W(110) (clean) vs. a-SiO2 (4.1 OH nm⁻²), initial uptake of tetrakis(dimethylamido)zirconium after the inhibitor acetic acid (100 Pa; a full layer wherever it stays), partial pressure of the precursor: 10 Pa by transition-state theory on optB88-vdW//r2SCAN+rVV10 (no better than guessing on published processes) (remark: r2SCAN+rVV10 missed its lab check on sticking probabilities; first steps on ideal surfaces, not a film's selectivity; one patch of a glass that a learned potential made; the limits are for a further step that takes 1 s or no time; the slab has a lower form; this approach missed its lab check on selectivity; uptake on SiO2 is rough; uptake on W(110) is rough) → lower bound on log10(r_uptake on W(110) / r_uptake on SiO2) at 150 °C -34.1, upper limit of the log10 uptake-rate ratio W(110)/SiO2 at 150 °C -26.3